exchange reaction GaH(C2H5)2(g) + SiH4(g) → GaH2(C2H5)(g) + SiH3CH2CH3(g)
functional: transition-state theory with Eckart tunneling on ωB97M-V//ωB97X-D3(BJ)
remark: not checked against measurements
log₁₀[k∞(100 °C)/(cm³ molec⁻¹ s⁻¹)]: -30.4
log₁₀[k∞(200 °C)/(cm³ molec⁻¹ s⁻¹)]: -26.9
log₁₀[k∞(300 °C)/(cm³ molec⁻¹ s⁻¹)]: -24.7
log₁₀[k∞(400 °C)/(cm³ molec⁻¹ s⁻¹)]: -23.0

the gas-phase addition MoO2Br2 + HBr → MoO(OH)Br3
functional: transition-state theory with Eckart tunneling on PBE0-D3(BJ)//ωB97X-D3(BJ)
remark: not checked against measurements; part of the path wasn't followed, so the barrier may be higher; may be far slower at low pressure
log₁₀[k∞(100 °C)/(cm³ molec⁻¹ s⁻¹)]: -20.0
log₁₀[k∞(200 °C)/(cm³ molec⁻¹ s⁻¹)]: -18.7
log₁₀[k∞(300 °C)/(cm³ molec⁻¹ s⁻¹)]: -17.8
log₁₀[k∞(400 °C)/(cm³ molec⁻¹ s⁻¹)]: -17.1

gas-phase protolysis ScCp2Cl + HCl → ScCpCl2 + CpH
functional: transition-state theory with Eckart tunneling on r2SCAN-D4//ωB97X-D3(BJ)
remark: the same calculation in ωB97M-V missed its lab check on rates
log₁₀[k∞(100 °C)/(cm³ molec⁻¹ s⁻¹)]: -12.2
log₁₀[k∞(200 °C)/(cm³ molec⁻¹ s⁻¹)]: -12.5
log₁₀[k∞(300 °C)/(cm³ molec⁻¹ s⁻¹)]: -12.7
log₁₀[k∞(400 °C)/(cm³ molec⁻¹ s⁻¹)]: -12.8

the gas-phase protolysis BBr3 + H2O2 → BBr2OOH + HBr
functional: transition-state theory with Eckart tunneling on PBE0-D3(BJ)//ωB97X-D3(BJ)
remark: the same calculation in ωB97M-V missed its lab check on rates
log₁₀[k∞(100 °C)/(cm³ molec⁻¹ s⁻¹)]: -18.1
log₁₀[k∞(200 °C)/(cm³ molec⁻¹ s⁻¹)]: -17.2
log₁₀[k∞(300 °C)/(cm³ molec⁻¹ s⁻¹)]: -16.6
log₁₀[k∞(400 °C)/(cm³ molec⁻¹ s⁻¹)]: -16.2

the gas-phase protolysis Hf(CH3O)2(NH2)2 + NH3 → Hf(CH3O)(NH2)3 + CH3OH
functional: transition-state theory with Eckart tunneling on ωB97M-V//ωB97X-D3(BJ)
remark: this method missed its lab check on rates
log₁₀[k∞(100 °C)/(cm³ molec⁻¹ s⁻¹)]: -19.1
log₁₀[k∞(200 °C)/(cm³ molec⁻¹ s⁻¹)]: -17.3
log₁₀[k∞(300 °C)/(cm³ molec⁻¹ s⁻¹)]: -16.5
log₁₀[k∞(400 °C)/(cm³ molec⁻¹ s⁻¹)]: -16.1

vapor-phase protolysis WOCl4 + HN(CH3)2 -> WO(N(CH3)2)Cl3 + HCl
functional: transition-state theory with Eckart tunneling on r2SCAN-D4//ωB97X-D3(BJ)
remark: the same calculation in ωB97M-V missed its lab check on rates
log₁₀[k∞(100 °C)/(cm³ molec⁻¹ s⁻¹)]: -17.6
log₁₀[k∞(200 °C)/(cm³ molec⁻¹ s⁻¹)]: -17.0
log₁₀[k∞(300 °C)/(cm³ molec⁻¹ s⁻¹)]: -16.5
log₁₀[k∞(400 °C)/(cm³ molec⁻¹ s⁻¹)]: -16.1

gas-phase reaction RuOF4 + H2O2 → RuO(OOH)F3 + HF
functional: transition-state theory with Eckart tunneling on r2SCAN-D4//ωB97X-D3(BJ)
remark: the same calculation in ωB97M-V missed its lab check on rates
log₁₀[k∞(100 °C)/(cm³ molec⁻¹ s⁻¹)]: -11.5
log₁₀[k∞(200 °C)/(cm³ molec⁻¹ s⁻¹)]: -12.0
log₁₀[k∞(300 °C)/(cm³ molec⁻¹ s⁻¹)]: -12.4
log₁₀[k∞(400 °C)/(cm³ molec⁻¹ s⁻¹)]: -12.6

the gas-phase protolysis BHBr2 + H2 → BH2Br + HBr
functional: transition-state theory with Eckart tunneling on ωB97M-V//ωB97X-D3(BJ)
remark: this method missed its lab check on rates
log₁₀[k∞(100 °C)/(cm³ molec⁻¹ s⁻¹)]: -28.6
log₁₀[k∞(200 °C)/(cm³ molec⁻¹ s⁻¹)]: -25.0
log₁₀[k∞(300 °C)/(cm³ molec⁻¹ s⁻¹)]: -22.7
log₁₀[k∞(400 °C)/(cm³ molec⁻¹ s⁻¹)]: -21.0

abstraction reaction MoO2F2 + SiCl3 → MoO2F + SiCl3F in the gas phase
functional: transition-state theory with Eckart tunneling on PW6B95-D3(BJ)//ωB97X-D3(BJ)
remark: not checked against measurements; overstated, as the saddle lies below the reactants
log₁₀[k∞(100 °C)/(cm³ molec⁻¹ s⁻¹)]: -15.5
log₁₀[k∞(200 °C)/(cm³ molec⁻¹ s⁻¹)]: -15.4
log₁₀[k∞(300 °C)/(cm³ molec⁻¹ s⁻¹)]: -15.4
log₁₀[k∞(400 °C)/(cm³ molec⁻¹ s⁻¹)]: -15.3

gas-phase abstraction Ru(acac)2(CO)2 + OH → Ru(CH3C(O)CHC(CH2)O)(acac)(CO)2 + H2O, acac: acetylacetonate
functional: transition-state theory with Eckart tunneling on ωB97M-V//ωB97X-D3(BJ)
remark: not checked against measurements; overstated, as the saddle lies below the reactants
log₁₀[k∞(100 °C)/(cm³ molec⁻¹ s⁻¹)]: -12.8
log₁₀[k∞(200 °C)/(cm³ molec⁻¹ s⁻¹)]: -12.9
log₁₀[k∞(300 °C)/(cm³ molec⁻¹ s⁻¹)]: -13.0
log₁₀[k∞(400 °C)/(cm³ molec⁻¹ s⁻¹)]: -13.0

exchange reaction InH(CH3)2(g) + SiH4(g) → InH2(CH3)(g) + SiH3CH3(g)
functional: transition-state theory with Eckart tunneling on r2SCAN-D4//ωB97X-D3(BJ)
remark: not checked against measurements
log₁₀[k∞(100 °C)/(cm³ molec⁻¹ s⁻¹)]: -29.7
log₁₀[k∞(200 °C)/(cm³ molec⁻¹ s⁻¹)]: -26.3
log₁₀[k∞(300 °C)/(cm³ molec⁻¹ s⁻¹)]: -24.0
log₁₀[k∞(400 °C)/(cm³ molec⁻¹ s⁻¹)]: -22.4

the gas-phase ligand exchange Ti(CH3)Cl3 + SiH2I2 → Ti(CH3)Cl2I + SiH2ClI
functional: transition-state theory with Eckart tunneling on CCSD(T)//ωB97X-D3(BJ)
remark: not checked against measurements; its basis overbinds saddles with such heavy atoms, so the barrier is probably too low
log₁₀[k∞(100 °C)/(cm³ molec⁻¹ s⁻¹)]: -28.5
log₁₀[k∞(200 °C)/(cm³ molec⁻¹ s⁻¹)]: -25.7
log₁₀[k∞(300 °C)/(cm³ molec⁻¹ s⁻¹)]: -23.9
log₁₀[k∞(400 °C)/(cm³ molec⁻¹ s⁻¹)]: -22.6

the gas-phase abstraction Al(CH3CH(CH3)O)(CH3)2 + H → Al(CH3C(CH3)O)(CH3)2 + H2
functional: transition-state theory with Eckart tunneling on r2SCAN-D4//ωB97X-D3(BJ)
log₁₀[k∞(100 °C)/(cm³ molec⁻¹ s⁻¹)]: -10.3
log₁₀[k∞(200 °C)/(cm³ molec⁻¹ s⁻¹)]: -10.5
log₁₀[k∞(300 °C)/(cm³ molec⁻¹ s⁻¹)]: -10.6
log₁₀[k∞(400 °C)/(cm³ molec⁻¹ s⁻¹)]: -10.6

the gas-phase protolysis Ir(cod)Cp + HI → Ir(cod)I + CpH, cod: 1,5-cyclooctadiene
functional: transition-state theory with Eckart tunneling on PBE0-D3(BJ)//ωB97X-D3(BJ)
remark: the same calculation in ωB97M-V missed its lab check on rates
log₁₀[k∞(100 °C)/(cm³ molec⁻¹ s⁻¹)]: -23.3
log₁₀[k∞(200 °C)/(cm³ molec⁻¹ s⁻¹)]: -21.4
log₁₀[k∞(300 °C)/(cm³ molec⁻¹ s⁻¹)]: -20.1
log₁₀[k∞(400 °C)/(cm³ molec⁻¹ s⁻¹)]: -19.2

gas-phase oxidative addition of HBr to RhH(CO)3 to form RhH2Br(CO)3
functional: transition-state theory with Eckart tunneling on PW6B95-D3(BJ)//ωB97X-D3(BJ)
remark: the same calculation in ωB97M-V missed its lab check on rates; may be far slower at low pressure
log₁₀[k∞(100 °C)/(cm³ molec⁻¹ s⁻¹)]: -16.6
log₁₀[k∞(200 °C)/(cm³ molec⁻¹ s⁻¹)]: -15.9
log₁₀[k∞(300 °C)/(cm³ molec⁻¹ s⁻¹)]: -15.4
log₁₀[k∞(400 °C)/(cm³ molec⁻¹ s⁻¹)]: -15.0

exchange reaction AlH(CH3)2(g) + GeH4(g) → AlH2(CH3)(g) + GeH3CH3(g)
functional: transition-state theory with Eckart tunneling on CCSD(T)//ωB97X-D3(BJ)
remark: not checked against measurements; its basis overbinds saddles with such heavy atoms, so the barrier is probably too low
log₁₀[k∞(100 °C)/(cm³ molec⁻¹ s⁻¹)]: -30.6
log₁₀[k∞(200 °C)/(cm³ molec⁻¹ s⁻¹)]: -27.1
log₁₀[k∞(300 °C)/(cm³ molec⁻¹ s⁻¹)]: -24.7
log₁₀[k∞(400 °C)/(cm³ molec⁻¹ s⁻¹)]: -23.0

gas-phase reaction Ta(NH2)2Br3 + NH3 → Ta(NH2)3Br2 + HBr
functional: transition-state theory with Eckart tunneling on ωB97M-V//ωB97X-D3(BJ)
remark: this method missed its lab check on rates
log₁₀[k∞(100 °C)/(cm³ molec⁻¹ s⁻¹)]: -18.2
log₁₀[k∞(200 °C)/(cm³ molec⁻¹ s⁻¹)]: -17.2
log₁₀[k∞(300 °C)/(cm³ molec⁻¹ s⁻¹)]: -16.6
log₁₀[k∞(400 °C)/(cm³ molec⁻¹ s⁻¹)]: -16.1

gas-phase protolysis WH2Cp2 + CH3C(O)OH → WH(CH3C(O)O)Cp2 + H2
functional: transition-state theory with Eckart tunneling on PW6B95-D3(BJ)//ωB97X-D3(BJ)
remark: the same calculation in ωB97M-V missed its lab check on rates
log₁₀[k∞(100 °C)/(cm³ molec⁻¹ s⁻¹)]: -35.9
log₁₀[k∞(200 °C)/(cm³ molec⁻¹ s⁻¹)]: -31.3
log₁₀[k∞(300 °C)/(cm³ molec⁻¹ s⁻¹)]: -28.3
log₁₀[k∞(400 °C)/(cm³ molec⁻¹ s⁻¹)]: -26.2

the gas-phase abstraction Ni(tmeda)Cl2 + NH2 → Ni(CH3N(CH3)CH2CHN(CH3)CH3)Cl2 + NH3, tmeda: tetramethylethylenediamine
functional: transition-state theory with Eckart tunneling on r2SCAN-D4//ωB97X-D3(BJ)
remark: not checked against measurements; spin-contaminated
log₁₀[k∞(100 °C)/(cm³ molec⁻¹ s⁻¹)]: -19.6
log₁₀[k∞(200 °C)/(cm³ molec⁻¹ s⁻¹)]: -18.5
log₁₀[k∞(300 °C)/(cm³ molec⁻¹ s⁻¹)]: -17.7
log₁₀[k∞(400 °C)/(cm³ molec⁻¹ s⁻¹)]: -17.1

gas-phase reaction Cu(iPr-amd) + Cl → Cu(CH3CH(CH3)NC(CH2)NCH(CH3)CH3) + HCl, iPr-amd: N,N'-diisopropylacetamidinate
functional: transition-state theory with Eckart tunneling on r2SCAN-D4//ωB97X-D3(BJ)
remark: not checked against measurements; a lower saddle may exist; the pair may be trapped as a complex
log₁₀[k∞(100 °C)/(cm³ molec⁻¹ s⁻¹)]: -9.4
log₁₀[k∞(200 °C)/(cm³ molec⁻¹ s⁻¹)]: -9.3
log₁₀[k∞(300 °C)/(cm³ molec⁻¹ s⁻¹)]: -9.3
log₁₀[k∞(400 °C)/(cm³ molec⁻¹ s⁻¹)]: -9.3

gas-phase oxidative addition of GeH4 to Rh(CH2CHCH2)(CO)2 to form RhH(CH2CHCH2)(GeH3)(CO)2
functional: transition-state theory with Eckart tunneling on PW6B95-D3(BJ)//ωB97X-D3(BJ)
remark: the same calculation in ωB97M-V missed its lab check on rates; part of the path wasn't followed, so the barrier may be higher; may be far slower at low pressure
log₁₀[k∞(100 °C)/(cm³ molec⁻¹ s⁻¹)]: -16.6
log₁₀[k∞(200 °C)/(cm³ molec⁻¹ s⁻¹)]: -16.0
log₁₀[k∞(300 °C)/(cm³ molec⁻¹ s⁻¹)]: -15.6
log₁₀[k∞(400 °C)/(cm³ molec⁻¹ s⁻¹)]: -15.2

gas-phase reaction WOCl4 + CH3CH2OH → WO(CH3CH2O)Cl3 + HCl
functional: transition-state theory with Eckart tunneling on CCSD(T)//ωB97X-D3(BJ)
remark: the same calculation in ωB97M-V missed its lab check on rates; overstated, as the saddle lies below the reactants; its basis overbinds saddles with such heavy atoms, so the barrier is probably too low
log₁₀[k∞(100 °C)/(cm³ molec⁻¹ s⁻¹)]: -13.3
log₁₀[k∞(200 °C)/(cm³ molec⁻¹ s⁻¹)]: -13.6
log₁₀[k∞(300 °C)/(cm³ molec⁻¹ s⁻¹)]: -13.7
log₁₀[k∞(400 °C)/(cm³ molec⁻¹ s⁻¹)]: -13.8

the gas-phase protolysis Nb(NH2)F4 + NH3 → Nb(NH2)2F3 + HF
functional: transition-state theory with Eckart tunneling on PBE0-D3(BJ)//ωB97X-D3(BJ)
remark: the same calculation in ωB97M-V missed its lab check on rates
log₁₀[k∞(100 °C)/(cm³ molec⁻¹ s⁻¹)]: -20.9
log₁₀[k∞(200 °C)/(cm³ molec⁻¹ s⁻¹)]: -19.2
log₁₀[k∞(300 °C)/(cm³ molec⁻¹ s⁻¹)]: -18.1
log₁₀[k∞(400 °C)/(cm³ molec⁻¹ s⁻¹)]: -17.3

exchange reaction Sn(CH3)4(g) + BH3(g) → SnH(CH3)3(g) + BH2CH3(g)
functional: transition-state theory with Eckart tunneling on ωB97M-V//ωB97X-D3(BJ)
remark: not checked against measurements
log₁₀[k∞(100 °C)/(cm³ molec⁻¹ s⁻¹)]: -15.6
log₁₀[k∞(200 °C)/(cm³ molec⁻¹ s⁻¹)]: -14.9
log₁₀[k∞(300 °C)/(cm³ molec⁻¹ s⁻¹)]: -14.5
log₁₀[k∞(400 °C)/(cm³ molec⁻¹ s⁻¹)]: -14.1

gas-phase reaction MoCp2 + Si(OH)2(OSiH3)2 → MoH(OSi(OH)(OSiH3)2)Cp2, second reactant: a molecular model of a geminal silanol; surface modeled: silica
functional: transition-state theory with Eckart tunneling on PBE0-D3(BJ)//ωB97X-D3(BJ)
remark: not checked against measurements; needs a change of spin, so may be far slower; another path, which needs no crossing of spins, may set the rate
log10 of the high-pressure-limit rate constant (cm³ molecule⁻¹ s⁻¹) for the singlet pathway at 100 °C: -20.2
log10 of the high-pressure-limit rate constant (cm³ molecule⁻¹ s⁻¹) for the singlet pathway at 200 °C: -19.7
log10 of the high-pressure-limit rate constant (cm³ molecule⁻¹ s⁻¹) for the singlet pathway at 300 °C: -19.3
log10 of the high-pressure-limit rate constant (cm³ molecule⁻¹ s⁻¹) for the singlet pathway at 400 °C: -19.0

gas-phase reaction Zr(OH)2Cl2 + H2O → Zr(OH)3Cl + HCl
functional: transition-state theory with Eckart tunneling on ωB97M-V//ωB97X-D3(BJ)
remark: this method missed its lab check on rates
log₁₀[k∞(100 °C)/(cm³ molec⁻¹ s⁻¹)]: -16.3
log₁₀[k∞(200 °C)/(cm³ molec⁻¹ s⁻¹)]: -15.7
log₁₀[k∞(300 °C)/(cm³ molec⁻¹ s⁻¹)]: -15.2
log₁₀[k∞(400 °C)/(cm³ molec⁻¹ s⁻¹)]: -14.8

the gas-phase protolysis RhCl3 + (CH3)3CNH2 → Rh((CH3)3CNH)Cl2 + HCl
functional: transition-state theory with Eckart tunneling on PW6B95-D3(BJ)//ωB97X-D3(BJ)
remark: the same calculation in ωB97M-V missed its lab check on rates; a ground state's spin is unsure; needs a change of spin, so may be far slower; overstated, as the saddle lies below the reactants; the pair may be trapped as a complex
log10 of the high-pressure-limit rate constant (cm³ molecule⁻¹ s⁻¹) for the singlet pathway at 100 °C: -11.8
log10 of the high-pressure-limit rate constant (cm³ molecule⁻¹ s⁻¹) for the singlet pathway at 200 °C: -12.5
log10 of the high-pressure-limit rate constant (cm³ molecule⁻¹ s⁻¹) for the singlet pathway at 300 °C: -13.0
log10 of the high-pressure-limit rate constant (cm³ molecule⁻¹ s⁻¹) for the singlet pathway at 400 °C: -13.2

gas-phase ligand exchange Ta((CH3)3CN)(N(CH3)2)3 + SiH(CH3)3 → TaH((CH3)3CN)(N(CH3)2)2 + Si(CH3)3(N(CH3)2)
functional: transition-state theory with Eckart tunneling on r2SCAN-D4//ωB97X-D3(BJ)
remark: not checked against measurements
log₁₀[k∞(100 °C)/(cm³ molec⁻¹ s⁻¹)]: -24.1
log₁₀[k∞(200 °C)/(cm³ molec⁻¹ s⁻¹)]: -22.6
log₁₀[k∞(300 °C)/(cm³ molec⁻¹ s⁻¹)]: -21.6
log₁₀[k∞(400 °C)/(cm³ molec⁻¹ s⁻¹)]: -20.8

gas-phase reaction MoCl4 + PH3 → Mo(PH2)Cl3 + HCl
functional: transition-state theory with Eckart tunneling on r2SCAN-D4//ωB97X-D3(BJ)
remark: the same calculation in ωB97M-V missed its lab check on rates
log₁₀[k∞(100 °C)/(cm³ molec⁻¹ s⁻¹)]: -23.7
log₁₀[k∞(200 °C)/(cm³ molec⁻¹ s⁻¹)]: -21.4
log₁₀[k∞(300 °C)/(cm³ molec⁻¹ s⁻¹)]: -19.9
log₁₀[k∞(400 °C)/(cm³ molec⁻¹ s⁻¹)]: -18.8

the gas-phase protolysis Si(CH3)2(NH2)2 + NH3 → Si(CH3)(NH2)3 + CH4
functional: transition-state theory with Eckart tunneling on ωB97M-V//ωB97X-D3(BJ)
remark: this method missed its lab check on rates
log₁₀[k∞(100 °C)/(cm³ molec⁻¹ s⁻¹)]: -39.0
log₁₀[k∞(200 °C)/(cm³ molec⁻¹ s⁻¹)]: -33.9
log₁₀[k∞(300 °C)/(cm³ molec⁻¹ s⁻¹)]: -30.4
log₁₀[k∞(400 °C)/(cm³ molec⁻¹ s⁻¹)]: -28.0

Rh(hfac)(CO) + CH3CH2I → Rh(C2H5)(hfac)I(CO) (gas phase, oxidative addition), hfac: hexafluoroacetylacetonate
functional: transition-state theory with Eckart tunneling on PBE0-D3(BJ)//ωB97X-D3(BJ)
remark: the same calculation in ωB97M-V missed its lab check on rates; overstated, as the saddle lies below the reactants; may be far slower at low pressure; backside and radical paths weren't searched
log₁₀[k∞(100 °C)/(cm³ molec⁻¹ s⁻¹)]: -9.7
log₁₀[k∞(200 °C)/(cm³ molec⁻¹ s⁻¹)]: -10.5
log₁₀[k∞(300 °C)/(cm³ molec⁻¹ s⁻¹)]: -11.3
log₁₀[k∞(400 °C)/(cm³ molec⁻¹ s⁻¹)]: -11.9

protolysis of Al(CH3CH(CH3)O)(CH3)I by HI in the gas phase, giving Al(CH3CH(CH3)O)I2 and CH4
functional: transition-state theory with Eckart tunneling on PBE0-D3(BJ)//ωB97X-D3(BJ)
remark: the same calculation in ωB97M-V missed its lab check on rates
log₁₀[k∞(100 °C)/(cm³ molec⁻¹ s⁻¹)]: -16.0
log₁₀[k∞(200 °C)/(cm³ molec⁻¹ s⁻¹)]: -15.7
log₁₀[k∞(300 °C)/(cm³ molec⁻¹ s⁻¹)]: -15.4
log₁₀[k∞(400 °C)/(cm³ molec⁻¹ s⁻¹)]: -15.1